Simulation summary

crystal; case; functional; remark; result
low-density amorphous InGaZnO4 (4.75 g/cm³); Zn atom (bonded to 4 O at 1.89 to 2.08 Å), defect-free, quenched sample 7; r2SCAN with semicore states; "such values missed their lab check; a learned potential made the glass"; electric quadrupole interaction constant C_Q(⁶⁷Zn) 24.7 MHz
amorphous InGaZnO_x (In/Ga/Zn molar ratio 1/3/6); Zn atom (bonded to 4 O at 1.89 to 2.03 Å) (the lower in coupling of 2 such), defect-free, quenched sample 3; HSE06 on r2SCAN geometries; "such values missed their lab check; a learned potential made the glass"; electric quadrupole interaction constant C_Q(⁶⁷Zn) -23.3 MHz
amorphous InGaZnO_x (In/Ga/Zn molar ratio 1/1/4); "Zn atom (bonded to 4 O; 2.63 Å from the defect) at interstitial H (charge -1; as H on metal; nearest metals Zn at 1.6 Å, Zn at 1.9 Å, Zn at 2.6 Å, Zn at 2.8 Å and Zn at 2.9 Å)"; r²SCAN; "such values missed their lab check; a learned potential made the glass; usually not the lowest form at this charge; includes a lasting rearrangement of the glass; the sign means little, as η is near 1"; "electric quadrupole interaction constant C_Q(⁶⁷Zn) 19.6 MHz; electric field gradient asymmetry parameter 0.93"
amorphous InGaZnO_x (In/Ga/Zn molar ratio 1/1/2); "Zn atom (bonded to 4 O; 3.56 Å from the defect) at an O vacancy (charge +2; the missing O was bonded to 1 In, 1 Ga and 2 Zn; nearest metals Zn at 1.7 Å, In at 2.3 Å, Ga at 2.5 Å, Zn at 3.1 Å and Zn at 3.3 Å)"; HSE06 on r2SCAN geometries; "such values missed their lab check; a learned potential made the glass; includes a lasting rearrangement of the glass"; electric quadrupole interaction constant C_Q(⁶⁷Zn) 18.5 MHz
amorphous InGaZnO_x (In/Ga/Zn molar ratio 2/1/2); "Zn atom (bonded to 4 O; 2.59 Å from the defect) at interstitial H (charge -1; as a hydroxyl; nearest metals Zn at 2.6 Å, In at 2.7 Å, In at 2.7 Å, In at 2.8 Å and Zn at 3.0 Å)"; LAK on r2SCAN geometries; "such values missed their lab check; a learned potential made the glass; metals trap two of the electrons, and in HSE06 such forms are almost never as stable as charge +1; includes a lasting rearrangement of the glass"; electric quadrupole interaction constant C_Q(⁶⁷Zn) -18.9 MHz
amorphous InGaZnO_x (In/Ga/Zn molar ratio 1/3/2); "Zn atom (with a share of the trapped electrons; neighbours O at 1.98, 2.04 and 2.19 Å; nearest metal Ga at 2.37 Å; 2.45 Å from the defect) at interstitial H (charge -1; as a hydroxyl; nearest metals Ga at 2.3 Å, Zn at 2.5 Å, Ga at 2.8 Å, Zn at 2.8 Å and Ga at 2.9 Å)"; r²SCAN; "such values missed their lab check; a learned potential made the glass; metals trap two of the electrons, and in HSE06 such forms are almost never as stable as charge +1"; "electric quadrupole interaction constant C_Q(⁶⁷Zn) 22.6 MHz; electric field gradient asymmetry parameter 0.71"
amorphous In-Zn oxide (In:Zn = 1:1); "Zn atom (bonded to 4 O; 3.80 Å from the defect) at an O vacancy (charge +2; the missing O was bonded to 2 In and 2 Zn; nearest metals Zn at 2.1 Å, In at 2.3 Å, In at 2.5 Å, Zn at 3.0 Å and Zn at 3.1 Å)"; LAK on r2SCAN geometries; "such values missed their lab check; a learned potential made the glass"; electric quadrupole interaction constant C_Q(⁶⁷Zn) -8.7 MHz
amorphous In-Ga-Zn oxide (In:Ga:Zn = 1:2:1); "Zn atom (bonded to 4 O; 3.83 Å from the defect) at an O vacancy holding one H (charge -1; as H on metal; the missing O was bonded to 3 Ga; nearest metals In at 1.6 Å, Zn at 1.7 Å, In at 2.6 Å, Ga at 2.7 Å and Zn at 3.9 Å)"; HSE06 on r2SCAN geometries; "such values missed their lab check; a learned potential made the glass; metals trap two of the electrons, and in HSE06 such forms are almost never as stable as charge +1"; electric quadrupole interaction constant C_Q(⁶⁷Zn) -28.6 MHz
amorphous Ga-Zn oxide (Ga:Zn = 1:2); "Zn atom (bonded to 4 O; 2.50 Å from the defect) at interstitial H (charge +1; as a hydroxyl; nearest metals Ga at 2.4 Å, Zn at 2.5 Å, Zn at 2.5 Å, Zn at 2.6 Å and Zn at 2.8 Å)"; HSE06 on r2SCAN geometries; "such values missed their lab check; a learned potential made the glass; includes a lasting rearrangement of the glass"; electric quadrupole interaction constant C_Q(⁶⁷Zn) -5.2 MHz
amorphous InGaZnO_x (In/Ga/Zn molar ratio 2/1/1); "Zn atom (bonded to 4 O; 3.34 Å from the defect) at an O vacancy (charge +2; the missing O was bonded to 1 In, 2 Ga and 1 Zn; nearest metals Ga at 2.1 Å, Ga at 2.2 Å, In at 2.7 Å, Ga at 3.0 Å and Zn at 3.1 Å)"; LAK on r2SCAN geometries; "such values missed their lab check; a learned potential made the glass; includes a lasting rearrangement of the glass; the sign means little, as η is near 1"; electric quadrupole interaction constant C_Q(⁶⁷Zn) -16.3 MHz
amorphous In-Ga-Zn oxide (In:Ga:Zn = 5:1:3); "Zn atom (bonded to 4 O; 3.30 Å from the defect) at an O vacancy (charge +2; the missing O was bonded to 2 In and 2 Zn; nearest metals Zn at 2.3 Å, In at 2.6 Å, Zn at 2.8 Å, In at 2.8 Å and Ga at 3.1 Å)"; LAK on r2SCAN geometries; "such values missed their lab check; a learned potential made the glass; includes a lasting rearrangement of the glass"; electric quadrupole interaction constant C_Q(⁶⁷Zn) -21.6 MHz
amorphous ternary oxide containing gallium and zinc in a mole ratio of 1 to 5; "Zn atom (bonded to 4 O; 3.81 Å from the defect) at interstitial H (charge -1; as a hydroxyl; nearest metals Zn at 2.4 Å, Zn at 2.4 Å, Zn at 2.6 Å, Zn at 2.6 Å and Zn at 2.7 Å)"; HSE06 on r2SCAN geometries; "such values missed their lab check; a learned potential made the glass; metals trap two of the electrons, and in HSE06 such forms are almost never as stable as charge +1; includes a lasting rearrangement of the glass"; electric quadrupole interaction constant C_Q(⁶⁷Zn) 39.0 MHz